DFT results

W2C [P-31m, no. 162], Pt substitutional on C, energetically preferred site among the inequivalent ones; DFT (r2SCAN); partial charge on platinum from Bader analysis -1.25 e; local magnetic moment on Pt 0 μB; relaxation volume ΔV_rel 15.0 Å^3; d_min(Pt-W) 2.38 angstrom